crystal, symmetry, case, method, remark, result
CaIn2Te4, No. 66, "Bi substituting for Te (site 2 of 2), 1 in every 16 substituted", DFT (PBEsol), -, calculated gap between filled and empty levels 0.032 eV
K2LaO6At, Fm-3m, -, HSE06 hybrid DFT, -, calculated gap between filled and empty levels 2.546 eV
HgO, P3221, "Co substituting for Hg, 8.33% Co", SOGGA11-X, -, calculated gap between filled and empty levels 3.657 eV; net spin moment of the cell 3 μB; largest spin moment on one atom 2.709 μB
TiS2, I41/amd, "Au substituting for Ti, 1 in 8", HSE06 hybrid DFT, -, calculated gap between filled and empty levels 0.000 eV
YCuSe2, No. 156, "neutral missing Cu atom, 36-atom simulation cell", DFT (PBEsol), doubtful, calculated gap between filled and empty levels 0.000 eV
wolframite-type NiMoO4, -, "Li substituting for Ni, 25% Li doping", B1WC, not the ground state, calculated gap between filled and empty levels 0.000 eV; net spin moment of the cell 5 μB; largest spin moment on one atom 1.496 μB
Ba2UMnO6, No. 225, -, ωB97X, -, calculated gap between filled and empty levels 6.769 eV; largest spin moment on one atom 4.475 μB
Ga4Al4N7P, Pm, -, r2SCAN+SOC, -, calculated gap between filled and empty levels 0.126 eV
ordered ZnSnAs1.5Sb0.5, No. 5, "Hg substituting for Zn, 1 in every 8 substituted", r2SCAN meta-GGA, -, calculated gap between filled and empty levels 0.040 eV
Cd6HgS3Te4, No. 160, "neutral missing Cd atom (site 1 of 6), 42-atom simulation cell", r2SCAN0, "doubtful: the step to a band edge, which was taken from another method's bands, may not hold here", calculated gap between filled and empty levels 0.000 eV
ordered Cd0.25Hg0.75S0.25Te0.75, No. 38, "Sb substituting for S, 1 in every 4 substituted", HSE06 hybrid DFT, -, calculated gap between filled and empty levels 0.000 eV
CsCrSe2, R-3m, "P substituting for Se, 1 in 14", HSE06 hybrid DFT, -, calculated gap between filled and empty levels 0.704 eV; net spin moment of the cell 20 μB; largest spin moment on one atom 3.245 μB
Sc2In3AlN6, No. 25, "O substituting for N (site 4 of 6), 1 in every 12 substituted", HSE06 hybrid DFT, -, calculated gap between filled and empty levels 0.000 eV
ordered In0.75Ga0.25Te0.25Se0.75, No. 160, "Sn substituting for Ga, 1 in every 4 substituted", r2SCAN+rVV10, "doubtful: the moment doesn't fit the electron count, so bands are partly filled on this k-mesh", calculated gap between filled and empty levels 0.000 eV
SnGe7Se7Te, Pmm2, "neutral Se vacancy (site 3 of 5), 32-atom cell", HSE06 hybrid DFT, "doubtful: the step to a band edge, which was taken from another method's bands, may not hold here", calculated gap between filled and empty levels 0.000 eV
InGaAsSb, P-4m2, "Pb substituting for Ga, 12.5% Pb", r2SCAN+SOC, -, calculated gap between filled and empty levels 0.000 eV